Simulation summary

According to DFT (PBEsol), tetragonal ordered Na₁.₅Li₀.₅Se (P4̄m2, no. 115) has a bulk modulus B0 of 27 GPa.
At the DFT (PBEsol) level, monoclinic Ag₂Y₂SeS₃ (Cm, no. 8) shows a bulk modulus B0 of 56 GPa.
According to MACE-MPA-0 (machine-learned potential), hexagonal GaFe (P6/mmm, no. 191) has a bulk modulus B0 of 128 GPa.
At the DFT (PBEsol) level, orthorhombic Mo₅Ti₃ (Amm2, no. 38) shows a bulk modulus B0 of 205 GPa.
According to SevenNet-l3i5 (machine-learned potential), tetragonal CuZrGe (P4/nmm, no. 129) has a bulk modulus B0 of 139 GPa.
At the DFT (PBEsol) level, BaSrCo2Ga2Sn4 (Amm2) shows a bulk modulus B0 of 67 GPa.
At the PET-MAD-S 1.6 (machine-learned potential) level, monoclinic SnGa₃AlAs₂Se (Cm, no. 8) shows a bulk modulus B0 of 52 GPa.
At the DFT (PBEsol) level, cubic ZnAuGe (F4̄3m, no. 216) shows a bulk modulus B0 of 100 GPa.
At the PET-MAD-S 1.6 (machine-learned potential) level, ZrVWSi6 (Fmm2) shows a bulk modulus B0 of 152 GPa.
According to DFT (PBEsol), orthorhombic Al₄Pt₂MoTi (Pmmm, no. 47) has a bulk modulus B0 of 171 GPa.
At the DFT (PBEsol) level, rhombohedral YInTe₂ (R3m, no. 160) shows a bulk modulus B0 of 32 GPa.
At the PET-OMAD-S (machine-learned potential) level, orthorhombic HfSn₂SiO₈ (Cmm2, no. 35) shows a bulk modulus B0 of 214 GPa.
According to DFT (PBEsol), rhombohedral PbCaSe₂ (R3̄m, no. 166) has a bulk modulus B0 of 53 GPa.
According to PET-OMAD-S (machine-learned potential), MgZn5S3Te3 (P3m1) has a bulk modulus B0 of 55 GPa.
According to PET-OMAD-S (machine-learned potential), cubic Sn₃C₅ (P4̄3m, no. 215) has a bulk modulus B0 of 175 GPa.
At the PET-OMat-S (machine-learned potential) level, monoclinic VKBr₆ (C2/m, no. 12) shows a bulk modulus B0 of 5 GPa.